CoAg₅ in Cmmm, no. 65 by vdW-DF2 (remark: not the ground state) => atomic volume 18.9 Å³ per atom